First-principles data

DFT-PBE gives LiTl2InF6 (Fm-3m) (+2% uniaxial strain along [001]) a lowest optical phonon at the zone centre (negative if imaginary) of 41.98 cm⁻¹, a mean electronic relative permittivity of 3.066, a long-wavelength refractive index (mean over directions) of 1.751 and a birefringence (extraordinary less ordinary index) of -0.003.

Stillinger-Weber (force field) gives an atomically thin sheet of W3S5Te (+0.75% biaxial strain in its plane) an energy relative to the unstrained cell of 1.445 meV/atom and a mean in-plane stress, positive in tension of 1.028 N/m.

CHGNet 0.3.0 (machine-learned potential) gives ZrO2 (P42/nmc) (-2.4% biaxial strain in the (001) plane) a lowest optical phonon at the zone centre (negative if imaginary) of 117.2 cm⁻¹.

PET-MAD-S 1.6 (machine-learned potential) predicts that Li6MoO6 (R-3) has an elastic constant C44 of 69.22 GPa, a Poisson's ratio (Hill average) of 0.269, a longitudinal speed of sound in a polycrystal of 7.261 km/s, a transverse speed of sound in a polycrystal of 4.079 km/s and an elastic Debye temperature of 634.0 K.

TPSS gives HfReS3Se (P3m1, #156) (+4.5% shear strain between [1-100] and [0001]) a density of states within about 0.2 eV of the Fermi level of 0.458 states/eV per atom.

DFT-PBE gives Si3CO8 (C2) a static permittivity of 4.8.

DFT-PBEsol gives PtAuIn4 (R-3m, #166) (+2.25% biaxial strain in the (0001) plane) a volume of 22.8 Å³/atom.

GFN1-xTB (tight binding) predicts that Ga5AlP6 (P3m1, #156) has a volume of 22.3 Å³/atom.

AM05 gives CdZnO2 (P3m1) (at 10 GPa) a lowest optical phonon at the zone centre (negative if imaginary) of 34.55 cm⁻¹.

DFT-PBEsol gives BaCaHf2O6 (P4/mmm) (remark: doubtful) a mean distance to the nearest neighbour of 2.209 Å, a lattice constant c of 8.213 Å and a mean distance from the Hf site to its 6 nearest neighbours of 2.054 Å.

PET-OMAD-S (machine-learned potential) predicts that ordered HgTe0.6S0.4 (I4/mmm, #139) (remark: without LO-TO splitting) has a top optical phonon of 200 cm-1.

DFT-PBE predicts that SnSi4C5 (P3m1) (+1.5% biaxial strain in the (11-20) plane, other dimensions held) (remark: without LO-TO splitting) has a top optical phonon of 868 cm-1.